Simulation summary

Within SevenNet-l3i5 (machine-learned potential), a tetragonal W₂SrBaO₈(100) slab (I4̄m2) (11.8-Å-thick slab) is found to have a surface formation energy of 0.3 J/m².
Within PBEsol, a tetragonal MoTa(110) slab (P4mm) (6.8-Å-thick slab) is found to have a work function Φ of 4.7 eV.
hexagonal IrTa₃Zr₂ (P6₃/mmc) was studied in r2SCAN, where its cell volume per atom equals 19 Å3/atom.
Within MS1, a neutral Nb self-interstitial in cubic SnNiNb (F4̄3m) (24 atoms/cell) is found to have a mean density of states in a window of roughly ±0.4 eV centred on E_F of 0.879 states/eV per atom.
monoclinic Cd₃AsI₃ (Pm) was studied in r²SCAN+SOC, where its calculated largest spacing between adjacent energy levels near the Fermi level equals 1.353 eV and its calculated ε(lowest unoccupied) − ε(highest occupied) equals 1.353 eV.
a rhombohedral MnLa₂MgO₆(112̄0) slab (R3̄) (11.0-Å-thick slab) was studied in HSE06, where its electron affinity equals 3.7 eV.
Within HSE06, tetragonal NbTiPbBaO₆ (I4/mmm) is found to have a mean density of states in a window of roughly ±0.4 eV centred on E_F of 0.186 states/eV per atom.
Cl substituting for S (next to 1 Re and 2 W) in a sheet of TaWReS6 (1 in 30) was studied in MACE-MPA-0 (machine-learned potential), where its ΔE_sub equals 0.0 eV.
Within optB88-vdW, an ultrathin sheet of monoclinic HfSnSe₃ (P2₁/m) (1 layer thick) is found to have a cleavage energy of 0.3 J/m².
Within BEEF-vdW, neutral O in an interstitial position in hexagonal InCu₆Ag (P6̄m2) (24 atoms/cell) is found to have a mean density of states in a window of roughly ±0.4 eV centred on E_F of 0.267 states/eV per atom.
an orthorhombic NbHf₃CN₂(010) slab (Imm2) (6.8-Å-thick slab) was studied in r²SCAN+SOC, where its mean density of states in a window of roughly ±0.2 eV centred on E_F equals 0.375 states/eV per atom.
Within optB88-vdW, SnGe (P63/mmc) (remark: doubtful: it includes the strain energy of another functional's geometry) is found to have an E_form of 0.1 eV/atom.